Calculated properties

At the r2SCAN+rVV10 level, the reaction [C2H3O2]* + Ru(acac)2(CO)2 → [C2H3O2]Ru(acac)2(CO)* + CO (Ru(acac)2(CO)2 = bis(acetylacetonato)dicarbonylruthenium) at a full inhibitor layer of acetic acid (bound by AcOH + OH* → C2H3O2* + H2O; 3.4 per nm²) on amorphous SiO₂ surface with an OH density of 4.1 nm⁻² (simulation cell cross-section 1.45 nm²) (remark: not checked against measurements; an unconfirmed saddle; crowded by its periodic images; one patch of a glass that a learned potential made; the slab has a lower form) shows a surface reaction barrier starting from the adsorbed state of 2.41 eV.
According to HSE06-D3(BJ)//r2SCAN+rVV10 with a CCSD(T) cluster correction, the reaction GeH3Cl(g) → GeH3* + Cl* (dissociative adsorption) at two bonded surface atoms (bare Si and bare Si) on otherwise H-passivated Si(110) surface (periodic surface cell, 1.25 nm²) (remark: r2SCAN+rVV10 missed its lab check on barriers) has a barrier height referenced to the adsorbed state of 0.16 eV, an energy of the transition state above the separated reactants of -0.38 eV, a backward reaction barrier of 2.49 eV and a max(Ej − Ei) over all states i and later states j of the reaction path of 0.16 eV.